Calculated properties

With r2SCAN+rVV10, we obtain for zinc-blende BeS (space group No. 216) a formation energy of -1.24 eV/atom. In the lab, it shows a formation enthalpy of -234.3 kJ/mol (298 K). With r2SCAN, we obtain for SnCa2O4 (space group No. 189) a formation energy of -2.69 eV/atom. Calculations on Al6Mg5O14 (space group No. 2) with r2SCAN yield a formation energy of -3.14 eV/atom. With r2SCAN, we obtain for Ni4WTa3B4 (space group No. 31) a formation energy of -0.60 eV/atom. With HSE06+D3, we obtain for RaSnSeS2 (space group Cmcm) a formation energy of -1.22 eV/atom. With r2SCAN, we obtain for Mo3O7F2 (space group No. 38) a formation energy of -2.29 eV/atom. With HSE06, we obtain for ZnTlKSiTe4 (space group No. 23) a formation energy of -0.54 eV/atom. Calculations on Cr7Rb6Te10 (space group No. 38) with r2SCAN yield a formation energy of -0.71 eV/atom. With HSE06+D3, we obtain for ZnHgTe2 (space group No. 122) a formation energy of -0.36 eV/atom. Calculations on Al4ZnP4S (space group No. 160) with HSE06 yield a formation energy of -0.78 eV/atom. With r2SCAN, we obtain for Mn16Ge3SbTe8 (space group Cm) a formation energy of -0.34 eV/atom. With r2SCAN+rVV10, we obtain for orthorhombic Sb2S3 a formation energy of -0.32 eV/atom. In experiments on it, the formation enthalpy is -0.312 eV/atom (298 K). Calculations on sphalerite (ZnS) with r2SCAN+rVV10 yield a formation energy of -0.98 eV/atom. Experiment gives ZnS (F-43m) a formation enthalpy of -1.0674 eV/atom (298 K, more stable of two crystalline forms). With r2SCAN, we obtain for Hf2Co3InSn (space group R3m) a formation energy of -0.32 eV/atom. Calculations on GaRu4Mo2Nb2Li3Ge3 (space group No. 8) with HSE06 yield a formation energy of -0.44 eV/atom. Calculations on TiTaO4 (space group Cmm2) with r2SCAN yield a formation energy of -3.15 eV/atom. With HSE06, we obtain for Ga3AgAs2S2 (space group No. 26) a formation energy of -0.53 eV/atom. With r2SCAN, we obtain for BeZnS2 (space group No. 26) a formation energy of -1.08 eV/atom. With r2SCAN, we obtain for V2PbSrLi2O8 (space group No. 7) a formation energy of -2.57 eV/atom. With PBEsol, we obtain for WInO4 (space group No. 12) a formation energy of -1.90 eV/atom. With r2SCAN+rVV10, we obtain for CuNa2AsS4 (space group No. 82) a formation energy of -0.69 eV/atom. With r2SCAN, we obtain for ZrSiP (space group No. 129) a formation energy of -0.87 eV/atom. Calculations on Cu2GeO3 (space group No. 8) with HSE06 yield a formation energy of -1.06 eV/atom. With r2SCAN+U, we obtain for VCuO2 (space group No. 12) a formation energy of -1.80 eV/atom. With r2SCAN+rVV10, we obtain for PdFr4 (space group No. 63) a formation energy of 0.06 eV/atom. With r2SCAN+rVV10, we obtain for In3Te (space group No. 166) a formation energy of -0.17 eV/atom. Calculations on TaAl2CsO6 (space group No. 88) with HSE06 yield a formation energy of -2.87 eV/atom. Calculations on Ru2BaO6 (space group No. 162) with r2SCAN yield a formation energy of -1.68 eV/atom. Calculations on spinel Ni2GeO4 with r2SCAN+U+rVV10 yield a formation energy of -1.58 eV/atom. Calculations on IrLaSb3 (space group No. 57) with r2SCAN yield a formation energy of -0.78 eV/atom. With r2SCANh, we obtain for In16O17 (space group No. 8) a formation energy of -1.55 eV/atom. Calculations on Sc6ZrN7 (space group I4/mmm) with r2SCAN yield a formation energy of -2.17 eV/atom.